Simulation summary

[HSE06+D3] GaAl5In2Te4S4 (space group Cm, No. 8), (100) in-plane biaxial strain of +3.6%, no out-of-plane cell relaxation: calculated VBM–CBM gap = 0.97 eV
[HSE06] FeRb2Se2O6 (space group R-3m, No. 166): calculated VBM–CBM gap = 3.60 eV
[DD-r2SCANH] AgScCs2H6 (space group Fm-3m, No. 225): calculated VBM–CBM gap = 4.01 eV
[mBEEF] NiPd3Ir (space group Cm, No. 8): calculated VBM–CBM gap = 0.00 eV
[TASK] Y6CuAuAl4 (space group I4/mmm), on the lattice of Sc6CuAuAl4: calculated VBM–CBM gap = 0.00 eV
[HISS] ZnCdMnNbO6 (space group P1), spins alternating (010) planes: calculated VBM–CBM gap = 3.74 eV
[HSE06] NbSnTeS2Se (space group Cm): calculated VBM–CBM gap = 0.00 eV
[PBEsol] Al2Ni2TaGe (space group I4/mmm, No. 139): calculated VBM–CBM gap = 0.00 eV
[PBEsol] CrP2 (space group P6_3/mmc, No. 194): calculated VBM–CBM gap = 0.19 eV
[r2SCAN] AuSrSi2 (space group Cmcm, No. 63): calculated VBM–CBM gap = 0.00 eV
[HSEsol] Nb2C (space group P-3m1, No. 164), +1% (11-20) biaxial strain: calculated VBM–CBM gap = 0.00 eV [measured: unstrained NbC0.5 (alloy, orthorhombic): band gap 0 eV (a metal, no gap)]
[HSEsol] Bi2S3 (space group P31c, No. 159): calculated VBM–CBM gap = 1.60 eV [measured: Bi2S3 (orthorhombic, Pnma): band gap 1.25 eV]